Computed values

ZrNb6C2N5 [Imm2, #44] was studied in TM, where its volume equals 11 Å3/atom. Within DFT-PBEsol, BaAg2MnSe4 [I222] is found to have a mass density of 6.172 g/cc, an average nearest-neighbour interatomic distance of 2.514 Å, a unit-cell edge length a of 6.342 Å, a unit-cell parameter b of 7.530 Å, a lattice parameter c of 8.157 Å and a ⟨d_NN⟩ (Se site, 3-fold coordination) of 2.571 Å. Within B3PW91, In2GaAlN4 [P3m1] is found to have a computed band gap of 1.9 eV. Within optB88-vdW, Sn6H16O4P2 [P-1, #2] ((100) biaxial strain, ε = +1.5%) is found to have a hole effective mass m_h* harmonically averaged over directions of 1.401 m_0. Within MACE-MPA-0 (machine-learned potential), Na4SeO5 [I4, #79] is found to have a C44 of 33.87 GPa, a ν (Hill average) of 0.248, a longitudinal sound speed in the polycrystalline material of 4.568 km/s, a transverse elastic wave velocity in the polycrystal of 2.644 km/s and an elastic-constant Debye temperature T_D of 368.5 K. CuGaOS [P21/c] was studied in M06-HF, where its computed band gap equals 7.6 eV. Within rev-vdW-DF2, BiS2 [C2/m] (+1.6% uniaxial strain along [001]) is found to have a volume of 24 Å3/atom. Within vdW-DF3-opt2, La4CoAg2 [C2/m] is found to have a D(E) averaged from about 0.2 eV below to about 0.2 eV above E_F of 0.904 states/eV per atom. C24H18N6 [P-1, #2] ((010) biaxial strain, ε = +1.2%) was studied in rVV10, where its strain-induced change in total energy equals 0.134 meV atom⁻¹ and its average in-plane normal stress (+ tensile, − compressive) equals 0.183 GPa. Within PET-OMat-S (machine-learned potential), W2Ru7Co [P3m1, #156] (applied [1-100]–[0001] shear of +4.5%) is found to have a strain-induced change in total energy of 10.32 meV atom⁻¹ and a shear component of the stress tensor of 5.189 GPa. Hf2OsPdP2 [P-4m2, #115] was studied in PET-OMat-S (machine-learned potential), where its Voigt–Reuss–Hill shear modulus equals 51.07 GPa, its isotropic Young's modulus in the Voigt–Reuss–Hill (VRH) scheme equals 138.3 GPa, its C11 equals 250.9 GPa, its C12 equals 101.2 GPa, its C13 equals 131.9 GPa and its C33 equals 192.8 GPa. YAlN2 [C2/m, #12] was studied in PET-MAD-S 1.6 (machine-learned potential), where its volume equals 12 Å3/atom. LiMgPtBi [F-43m, #216] (at the lattice parameters of LiMgPtSb) was studied in DFT-PBEsol, where its D(E) averaged from about 0.2 eV below to about 0.2 eV above E_F equals 0.172 states/eV per atom, its average electron speed at the Fermi level equals 6.558 10⁵ m/s, its Voigt–Reuss–Hill shear modulus equals 29.80 GPa, its isotropic Young's modulus in the Voigt–Reuss–Hill (VRH) scheme equals 82.32 GPa, its C11 equals 133.4 GPa and its C12 equals 106.5 GPa. Within hybrid DFT (HSE06), CN [Pnnm, #58] is found to have a computed smallest direct gap of 6.129 eV, a Voigt–Reuss–Hill shear modulus of 365.9 GPa, an isotropic Young's modulus in the Voigt–Reuss–Hill (VRH) scheme of 830.5 GPa, a ν (Hill average) of 0.135, a longitudinal sound speed in the polycrystalline material of 15.62 km/s and a transverse elastic wave velocity in the polycrystal of 10.15 km/s. Ti5MoCu4 [P4/mmm, #123] was studied in vdW-DF-C09, where its D(E) averaged from about 0.2 eV below to about 0.2 eV above E_F equals 1.113 states/eV per atom, its spin polarization around the Fermi energy equals 1.88 % and its largest on-site spin moment equals 0.608 μ_B. Within hybrid DFT (HSE06), Zr6GeSb [Pm-3, #200] (remark: doubtful: it includes the strain energy of another functional's geometry) is found to have a formation enthalpy of -0.4 eV/atom.